Formula, Space group, Functional, Result, experiment
LiFeP2O7, "P21/m, No. 11", r2SCAN+U, density 3.66 g/cm^3; energy relative to the most stable decomposition products 174 meV atom⁻¹, -
Co2ZrSe3, R-3m, r2SCAN+rVV10, density 6.19 g/cm^3; energy relative to the most stable decomposition products 230 meV atom⁻¹; atomisation energy per atom 4.67 eV atom⁻¹; N(E_F) 0.50 per eV per atom, -
ZrTaV2Se6, "P3, No. 143", r2SCAN+rVV10, density 6.72 g/cm^3; atomisation energy per atom 5.17 eV atom⁻¹; N(E_F) 0.411 per eV per atom, -
Cs4Fe2Mo2O11, "P21/m, No. 11", r2SCAN, density 3.70 g/cm^3; energy relative to the most stable decomposition products 86 meV atom⁻¹; atomisation energy per atom 4.92 eV atom⁻¹, -
SrCu2(BO3)2, I-42m, r2SCAN+U, density 4.09 g/cm^3; energy relative to the most stable decomposition products 23 meV atom⁻¹, density = 4.1 g/cm³ (tetragonal)
AuGaSiO5, "Pnma, No. 62", r2SCAN, density 6.74 g/cm^3; energy relative to the most stable decomposition products 62 meV atom⁻¹; atomisation energy per atom 4.91 eV atom⁻¹, -
CrWF7, "C2221, No. 20", r2SCAN+U+rVV10, density 5.69 g/cm^3; energy relative to the most stable decomposition products 41 meV atom⁻¹, -
Sc2WO5, "Pbca, No. 61", r2SCAN, density 6.53 g/cm^3; energy relative to the most stable decomposition products 75 meV atom⁻¹; atomisation energy per atom 6.92 eV atom⁻¹; N(E_F) 0.06 per eV per atom, -
K7Ti8Te16, R-3m, r2SCAN+rVV10, density 4.79 g/cm^3; energy relative to the most stable decomposition products 17 meV atom⁻¹; atomisation energy per atom 3.78 eV atom⁻¹; N(E_F) 0.24 per eV per atom, -
TiV3N4, Pm-3m, r2SCAN, density 5.84 g/cm^3; atomisation energy per atom 6.16 eV atom⁻¹; N(E_F) 0.487 per eV per atom, -
SrCaSi, "Pnma, No. 62", r2SCAN, density 2.56 g/cm^3; energy relative to the most stable decomposition products 61 meV atom⁻¹; atomisation energy per atom 3.34 eV atom⁻¹, -
InGe3N3, P21/m, r2SCAN, density 5.76 g/cm^3; energy relative to the most stable decomposition products 78 meV atom⁻¹; atomisation energy per atom 4.10 eV atom⁻¹; N(E_F) 0.09 per eV per atom, -
Fe2VGa, Fm-3m, r2SCAN, density 7.93 g/cm^3; energy relative to the most stable decomposition products 18 meV atom⁻¹; atomisation energy per atom 4.37 eV atom⁻¹; N(E_F) 0.35 per eV per atom, -
Au2UTe6, "I4/mmm, No. 139", r2SCAN+rVV10, density 9.42 g/cm^3; energy relative to the most stable decomposition products 135 meV atom⁻¹; atomisation energy per atom 3.45 eV atom⁻¹; N(E_F) 0.54 per eV per atom, -
CuAg, "Pm-3m, No. 221", r2SCAN, density 9.90 g/cm^3; atomisation energy per atom 3.25 eV atom⁻¹; N(E_F) 0.282 per eV per atom, CuAg (amorphous): density = 9.75 g/cm³ (metallic glass)
MnFeF5, C2/c, r2SCAN+U, density 3.71 g/cm^3; energy relative to the most stable decomposition products 17 meV atom⁻¹, -
Ca5Cu4S7, P63/mmc, r2SCAN, density 3.65 g/cm^3; energy relative to the most stable decomposition products 25 meV atom⁻¹; atomisation energy per atom 4.51 eV atom⁻¹, -
K5Fe7O13, "F23, No. 196", r2SCAN+U, density 2.89 g/cm^3; energy relative to the most stable decomposition products 96 meV atom⁻¹, -
ScNbOSe3, "P42/mmc, No. 131", r2SCAN+rVV10, density 5.02 g/cm^3; energy relative to the most stable decomposition products 255 meV atom⁻¹; atomisation energy per atom 5.29 eV atom⁻¹; N(E_F) 0.12 per eV per atom, -
Nb5CuB3, "C2/m, No. 12", r2SCAN, density 7.96 g/cm^3; energy relative to the most stable decomposition products 46 meV atom⁻¹; atomisation energy per atom 6.62 eV atom⁻¹; N(E_F) 0.33 per eV per atom, -
Ta4Si3, P4/mbm, r2SCAN, density 12.37 g/cm^3; energy relative to the most stable decomposition products 121 meV atom⁻¹; atomisation energy per atom 7.06 eV atom⁻¹; N(E_F) 0.36 per eV per atom, -
Fe2GaVO6, "R3, No. 146", r2SCAN+U, density 5.43 g/cm^3; energy relative to the most stable decomposition products 23 meV atom⁻¹, -
YTaF8, "Pc, No. 7", r2SCAN+rVV10, density 5.63 g/cm^3; energy relative to the most stable decomposition products 6 meV atom⁻¹; atomisation energy per atom 5.88 eV atom⁻¹, -
GdAlO2, "R-3m, No. 166", r2SCAN, density 5.60 g/cm^3; energy relative to the most stable decomposition products 295 meV atom⁻¹; atomisation energy per atom 6.13 eV atom⁻¹; N(E_F) 0.09 per eV per atom, -